Computed values

We ran B2GP-PLYP-D3(BJ)//ωB97X-D3(BJ) on gaseous IrBr2⁺ (quintet, cation of: iridium dibromide) (remark: a ground state's spin is unsure) and found that its relative electronic energy of the triplet (quintet = 0) is 0.06 eV.